First-principles data

ordered Ga0.6Al0.4P0.6Sb0.4 [R3m], with the lattice vectors of Ga3Al2P3As2; MGGAC; calculated E_g (direct) 0.950 eV
ordered Mg0.5Hg0.5Te [Pmn21], under an applied pressure of 3 GPa; DD-PBE0; calculated E_g (direct) 1.518 eV
YZr2NbO8 [I-4], on the lattice of LaZr2NbO8; r2SCANh; calculated E_g (direct) 4.956 eV
lithium lanthanum aluminum oxide (Li2LaAlO4) [I-42m]; PBE0; calculated E_g (direct) 7.463 eV